Calculated properties

## magnesium and tungsten co-doped o-Hf0.5Zr0.5O2 (Pbcn), dopant contents 6.25% Mg and 6.25% W of cation sites, zero external stress, random alloy modelled by one Hf14Zr14Mg2W2O64 SQS
r2SCAN+rVV10 results
effective coordination number of W: 5.6
mean bond length of W: 1.908 Å
effective coordination number of O: 2.8
mean bond length of O: 2.064 Å

## yttrium and tungsten co-doped Hf0.5Zr0.5O2, antipolar orthorhombic phase (Pbca), at 6.25% and 3.12% of cation sites, respectively, zero external stress, random alloy modelled by one Zr15Hf14Y2WO64 SQS
r2SCAN+rVV10 results
effective coordination number of W: 6.6
mean bond length of W: 1.982 Å
effective coordination number of O: 3.4
mean bond length of O: 2.135 Å